Simulation summary

Crystal; Space group; Functional; Remark; Top optical phonon [cm⁻¹]
tetragonal TiMoN2; #123; DFT-r2SCAN; without LO-TO splitting; 514